Calculations on titanium-doped tetragonal-phase ZrO2 (P42/nmc), doping level 6.25% of cation sites (lattice-matched to the polar phase's (111) plane under +1% biaxial strain, own minimum-energy orientation, cation disorder from a single Zr30Ti2O64 SQS) with r²SCAN+rVV10 yield an average Bader charge of Ti of 2.34 e, an average Bader charge of Zr of 2.69 e and an average Bader charge of O of -1.34 e.
Calculations on one Al adatom on Al(111) with substitutional Ta at x = 0.25 in the first atomic layer with r²SCAN+rVV10 (remark: the added element's arrangement is assumed) yield a shortest distance to an Ta atom at the most stable adsorption site of 2.60 angstrom, a perpendicular height over the clean surface's highest atom, in the most favorable site of 2.06 angstrom and an adatom local spin magnetic moment, magnitude, by Hirshfeld analysis at the energetically most favorable site of 0.38 Bohr magnetons.
Calculations on Ni(CO) adsorbed on Ni/Si-terminated NiSi(111) precovered with 13.0 Si per nm² (1.16 nm² cell) with RPBE//rev-vdW-DF2 (remark: the same calculation in rev-vdW-DF2 missed its lab check on clean surfaces) yield a formation energy relative to Ni(s), CH4(g), H2O(g) and H2(g) of 1.30 eV and a ΔE_ads relative to the clean surface (positive = weaker adsorption) of 0.69 eV.
With r²SCAN+rVV10, we obtain for the reaction O-[C3H9Si]* + Hf(MeCp)2Me(OMe) → O-Hf(MeCp)2(OMe)* + [C3H9Si]Me (Hf(MeCp)2Me(OMe) = methoxo(methyl)bis(methylcyclopentadienyl)hafnium) at a full inhibitor layer of (dimethylamino)trimethylsilane (bound by SiMe3(NMe2) + H* → SiC3H9* + C2H7N; 2.5 per nm²) on amorphous HfO2 with 6.7×10¹⁴ OH/cm² (A = 1.19 nm² per cell) (remark: a spectator ligand has slipped on or left its metal; an unconfirmed saddle; one patch of a glass that a learned potential made) an interatomic distance between the reacting silicon and carbon atoms at the transition state of 2.15 angstrom, an interatomic distance between the reacting hafnium and oxygen atoms at the transition state of 2.68 angstrom, an interatomic distance between the reacting silicon and oxygen atoms at the transition state of 1.81 angstrom and an interatomic distance between the reacting hafnium and carbon atoms at the transition state of 2.34 angstrom.
Calculations on the removal of one surface atom as SiF4(g) on α-cristobalite SiO2(101) precovered with 4.9 F/nm², with 0.6 O/nm² each then replaced by 2 F (surface area of 1.63 nm² per cell) with HSE06//r²SCAN+rVV10 (remark: not checked against measurements; an upper bound) yield an E_rem, lowest value among the sites found, any ligands sourced from the surface of 4.59 eV.
Calculations on a trivalent silicon defect bonded to three oxygen atoms near the SiO2/Si(001) interface in model 4 (3.8 Å deep in a-SiO2, measured from interface 1) with HSE06 (remark: one site in one model) yield a net magnetic moment (spin only) in charge state +1 of 0.00 Bohr magnetons, a minimum bond length at the Si atom (Si–O bond), charge state +1 of 1.589 angstrom and an IAO atomic charge of Si for the defect in charge state +1 of 1.85 e.
With r²SCAN+rVV10, we obtain for a surface O atom (bonded to H and Zn; accepting an H bond from O; 0.6 Å above the adsorbate-free surface's top heavy atom) beside the adsorbed product of the step O-H* + HfCl4 → O-HfCl3* + HCl on hydroxylated (0001) slab of wurtzite ZnO (bridging OH: 5.6 nm⁻²) (surface coverage 0.92 nm⁻²) (remark: the slab has an unscreened polarization field; the product may have lower forms) a d_O-H of 0.96 angstrom, a d_O-Zn of 1.92 angstrom and a H···A distance as acceptor A in O–H···A of 1.41 angstrom.
With LAK on r²SCAN geometries, we obtain for an O atom (bonded to 1 In, 1 Ga and 1 Zn; 3.24 Å from the defect) at an O vacancy holding one H (charge +1; as H on metal; the missing O was bonded to 2 In, 1 Ga and 1 Zn; nearest metals In at 2.1 Å, In at 2.3 Å, Ga at 2.3 Å, Zn at 3.0 Å and Zn at 3.4 Å) in amorphous In-Ga-Zn oxide (In:Ga:Zn = 2:1:3) (remark: such values missed their lab check; a learned potential made the glass) a ¹⁷O QCC (C_Q) of 4.08 MHz.
Calculations on the reaction BHOC(CH3)(CHC(CH3)(O))* → acac* + BH* on Ru(0001) (acac: acetylacetonate) with rev-vdW-DF2 yield a B-O bond length in the transition state (breaking bond) of 2.04 angstrom, an abs(ν_imag) at the TS, rigid slab of 238 cm-1, a total net Bader charge of the adsorbed species in the TS geometry of -0.71 e and a ΔE_ZPE‡ for the forward reaction of -0.08 eV.
With optB88-vdW//rev-vdW-DF2, we obtain for the surface reaction MoNF3(ads) + H(ads) → MoNF2(ads) + HF(ads) on Mo/N-terminated β-Mo2N(001) (remark: this method puts whole depositions too far uphill) a reaction energy for separately adsorbed reactants and products of 1.93 eV.
Calculations on the reaction Mo(OH)Cl4* → MoOCl4* + H* on Si-terminated Mo3Si(110) with RPBE//rev-vdW-DF2 yield an activation energy from the adsorbed reactant of 1.21 eV.
With HSE06 on r²SCAN geometries, we obtain for Ge-site-doped SiGe (F-43m) with 7.3×10²⁰ Sn atoms per cm³ (3.12% of that sublattice) (ordered alloy, periodic dopants in charge state q = 0, undoped lattice parameters from r2SCAN, w/o SOC) (remark: not checked against measurements) a root-mean-square matrix element for electron scattering by dopants, multiplied by the cell volume, at wavevector transfer 0.57 Å⁻¹ and 0.04 eV from the band edge of 12 eV Å³.
With r2SCAN, we obtain for a Ga atom (with a share of the trapped electrons; neighbours O at 1.83, 1.93 and 2.08 Å; nearest metal In at 2.61 Å; 4.43 Å from the defect) at interstitial H (charge -1; as a hydroxyl; nearest metals Ga at 2.3 Å, In at 2.6 Å, In at 2.7 Å, Ga at 2.7 Å and In at 2.9 Å) in amorphous oxide with a metal composition of In:Ga:Zn = 2:2:1 (remark: a learned potential made the glass; the structure isn't a minimum in HSE06; metals trap two of the electrons, and in HSE06 such forms are almost never as stable as charge +1) an increase in s-electron count within the atomic sphere relative to the same atom without the defect of 0.12.
Calculations on the etch step (*N)2(*NH)Ge(NH2) + HF(g) → (*N)2(*NH)GeF + NH3(g) (HF replacing NH2; Ge in place of the reacting Si atom) on β-Si3N4(0001) (NH2: 6.0 nm⁻², NH: 6.0 nm⁻²) (simulation cell of 1.50 nm²) with HSE06-D3(BJ)//r²SCAN+rVV10 (remark: the saddle covers only a later part of the step) yield a calculated Eg of the thin slab at the TS, surface states included of 4.12 eV.
Calculations on the reaction Ir(acac)2* → Ir(CH3C(O)CHC(CH2)O)(acac)* + H* on Si-terminated IrSi(011) (axes b < a < c) (acac: acetylacetonate) with optB88-vdW//rev-vdW-DF2 (remark: the same calculation in rev-vdW-DF2 missed its lab check) yield an activation energy from the adsorbed reactant of 0.65 eV.
Calculations on the 10 O atoms (those within 4 Å of the defect) at an O vacancy holding one H (charge -1; as H on metal; the missing O was bonded to 2 In and 1 Ga; nearest metals Ga at 1.7 Å, In at 2.3 Å, In at 2.4 Å, Ga at 3.1 Å and In at 3.2 Å) in indium gallium oxide (amorphous, 1 In per 1 Ga) with r2SCAN (remark: not checked against measurements; a learned potential made the glass; metals trap two of the electrons, and in HSE06 such forms are almost never as stable as charge +1; without the cell's charged background, about 0.2 eV higher per unit of positive charge) yield an average O 1s XPS binding-energy shift (initial-state approximation, referenced to the same atoms without the defect) of -0.06 eV.
With r2SCAN, we obtain for an In atom (bonded to 6 O; 2.52 Å from the defect) at interstitial H (charge +1; as a hydroxyl; nearest metals Ga at 2.3 Å, In at 2.5 Å, In at 2.5 Å, Ga at 2.7 Å and Ga at 2.9 Å) in indium gallium oxide (amorphous, 1 In per 2 Ga) (remark: such values missed their lab check, which had only other elements; a learned potential made the glass) a ¹¹⁵In quadrupolar coupling constant C_Q of 238 MHz and an electric-field-gradient (EFG) asymmetry η of 0.52.
Calculations on an In atom (neighbours O at 2.11, 2.16, 2.17, 2.34, 2.35 and 2.43 Å; nearest metal Zn at 2.99 Å; 4.33 Å from the defect) at an O vacancy (charge +1; the missing O was bonded to 3 In; nearest metals In at 1.9 Å, In at 2.2 Å, In at 2.9 Å, Zn at 3.1 Å and Zn at 3.2 Å) in indium zinc oxide (amorphous, 1 In per 5 Zn) with HSE06 on r²SCAN geometries (remark: not checked against measurements; a learned potential made the glass; it may ionize in a larger cell; this method's Ga and In couplings were 30 to 70% too small in two measured radicals; the isotropic part lacks core polarization; this form is never the stable one in HSE06) yield an A_iso(¹¹⁵In) of 94.0 MHz, a smallest-magnitude eigenvalue of the In-115 hyperfine matrix of 92.0 MHz, a ¹¹⁵In A-tensor principal value (middle by absolute value) of 92.0 MHz and a principal value of A(¹¹⁵In) with the largest magnitude of 98.0 MHz.
With harmonic transition-state theory on rev-vdW-DF2, we obtain for the reaction CH2* → CH* + H* on Ir(111) (remark: this method missed its lab check on barriers; the saddle is mainly another motion than the bond's breaking) a log10 k_fwd (s⁻¹) at 200 °C of 12.2, a log10 k_fwd (s⁻¹) at 300 °C of 12.3, a log10 k_fwd (s⁻¹) at 400 °C of 12.4 and a log10 of the backward rate constant in site⁻¹ s⁻¹ at 300 °C and unit coverages of 5.1.
Calculations on gaseous NEt3 (name: triethylamine) with ωB97M-V//ωB97X-D3(BJ) yield an IP_vert of 7.98 eV and an AIE of 7.34 eV.
With DD-r²SCAN, we obtain for a H–vacancy defect pair (H_i–Va_In) in CuAu-type In0.5Ga0.5As (ordered alloy, lowest-energy configuration for each charge state) (remark: not checked against measurements) a relaxation volume ΔV_rel of the -1 charge state, Fermi energy at the valence band edge of -18.2 Å³, a V_rel (q = -1, EF = CBM) of -34.2 Å³, a change in formation energy per unit tensile biaxial strain in the (001) plane for charge state -1 with the Fermi level at the valence band maximum of 185 meV/%, a minimum strain derivative of the defect formation energy over orientations, uniaxial tension along [100] of the tetragonal cell, charge state -1, Fermi level at the VBM of 60 meV/% and a strain coefficient of the formation energy (tension positive) for uniaxial loading along [100] of the tetragonal cell with free lateral relaxation, most positive over orientations, charge -1, Fermi level at EV of 122 meV/%.
Calculations on a rutile TiO2/ZrO2 (001) superlattice (3 and 3 cation planes in turn, stress-free, space group Amm2, the ideal rutile cell's axes a ≤ b, single domain at 0 K and fixed strain) with PBEsol (remark: the same calculation in r2SCAN+rVV10 missed its lab check; the cell is polar, so this may be a frozen ferroelectric's response; undoped rutile TiO2 comes out much too soft) yield a smallest principal component of the static permittivity tensor of 47.2, a middle principal value of the diagonalised static permittivity tensor of 83.3 and a static dielectric constant εs (largest principal component) of 1050.
Calculations on PdLi2 in P6/mmm (geometry optimized at the r²SCAN level) with LAK + Boltzmann transport with a constant mean free path (remark: the same calculation in r2SCAN missed its lab check; the lattice has imaginary phonons at 295 K in one or more functionals; so anisotropic that a polycrystal's value can lie far from the mean) yield an ordinary low-field Hall coefficient RH for B ∥ a at 295 K (negative for electrons) of -1.60 ×10⁻¹⁰ m³/C, an ordinary Hall resistivity per unit field ρH/B at 295 K for weak B along c (negative for electron-like conduction) of -3.19 ×10⁻¹⁰ m³/C and a direction-averaged initial slope dρ_H/dB of the ordinary Hall resistivity at 295 K (negative if electron-like) of -2.13 ×10⁻¹⁰ m³/C.
Calculations on the reaction In* + ZrCl4(g) → [1 Zr in In's place, with 1 Cl adsorbed]* + InCl3(g) at a top In atom (originally bonded to 5 O) on bare bixbyite In2O3(111) (1.78 nm² cell) with rev-vdW-DF2//r²SCAN+rVV10 (remark: not checked against measurements) yield a conversion reaction energy of -1.92 eV.
With r²SCAN+rVV10, we obtain for the clean rutile TiO2(110) surface after O → 2 Cl exchange at 5.2 O sites per nm² (surface area of 1.15 nm² per cell) (remark: a rebuilt layer, which a real surface needn't reach; sensitive to the slab's thickness) a Q_Bader (mean) of added Cl bound to 2 Ti of -0.59 e and a ⟨d(Cl–Ti)⟩ for added Cl bonded to 2 Ti of 2.445 angstrom.
With HSE06 on r²SCAN geometries, we obtain for InAs (F-43m) with Si on 3.7% of the As sites (6.6×10²⁰ cm⁻³) (periodic array of neutral dopants, at the undoped r2SCAN+rVV10 lattice, no spin-orbit coupling) (remark: not checked against measurements) an EV(doped) − EV(undoped) with the host cores aligned of 0.145 eV, a remaining spectral weight at the top of the valence band of 92 %, a fraction of the valence band edge state on silicon of 5.6 %, a shift of the conduction band minimum on doping, referenced to the host atomic cores of 0.106 eV, a fraction of spectral weight preserved at the conduction band edge of 98 % and a CBM weight on Si of 1.2 %.
Calculations on an In atom (bonded to 5 O; to 4 O without the defect; 3.19 Å from the defect) at an O vacancy holding two H (charge +2; as one H on metal and a hydroxyl; the missing O was bonded to 3 In; nearest metals In at 1.8 Å, In at 2.3 Å, In at 2.3 Å, In at 3.2 Å and In at 3.6 Å) in amorphous In-Ga-Zn oxide (In:Ga:Zn = 10:1:1) with HSE06 on r²SCAN geometries (remark: such values missed their lab check, which had only other elements; a learned potential made the glass) yield a ¹¹⁵In quadrupolar coupling constant C_Q of 211 MHz.
Calculations on V_O + N near the interface of a-Al2O3 on a-InGaZn4O7 (1.0 Å deep in a-InGaZn4O7, measured from interface 1) with HSE06 (remark: one site in one model; a metastable level; the glass itself may hold the carrier; includes a wider rearrangement of the stack; this method missed its lab check) yield a defect level (+2/+1) above EV of a-InGaZn4O7 of 1.54 eV.
With r2SCAN, we obtain for TlLi3 in Fm-3m (geometry optimized at the r²SCAN level) a ρ₀λ figure of merit in the constant-mean-free-path approximation of 10.3 ×10⁻¹⁶ Ω m².
With LAK on r²SCAN geometries, we obtain for a Ga atom (bonded to 4 O; 3.15 Å from the defect) at an O vacancy (charge 0; the missing O was bonded to 2 In, 1 Ga and 1 Zn; nearest metals Ga at 1.4 Å, Zn at 1.6 Å, In at 2.5 Å, In at 2.9 Å and Ga at 3.1 Å) in low-density non-crystalline InGaZnO4 (mass density 5.53 g/cm³) (remark: such values missed their lab check; a learned potential made the glass; the sign means little, as η is near 1) a ⁷¹Ga quadrupole coupling C_Q (eQV_zz/h) of -25.5 MHz.
With optB88-vdW//rev-vdW-DF2, we obtain for the elementary step NH* + O* → OH* + N* on CoAl(110) with mixed Al/Co termination (remark: the same calculation in rev-vdW-DF2 missed its lab check) an activation energy Ea (reference: reactants adsorbed separately) of 1.49 eV.
With rev-vdW-DF2//r²SCAN+rVV10, we obtain for bis(ethylcyclopentadienyl)ruthenium adsorbed on a full inhibitor layer of (dimethylamino)trimethylsilane (bound by SiMe3(NMe2) + H* → SiC3H9* + C2H7N; 2.7 per nm²), less one molecule per cell, on amorphous WO3 slab with a surface OH density of 4.1 per nm², modeling the native oxide on tungsten (A = 1.46 nm² per cell) (remark: not checked against measurements; one patch of a glass that a learned potential made) a non-dissociative adsorption energy (negative if bound) of -0.80 eV.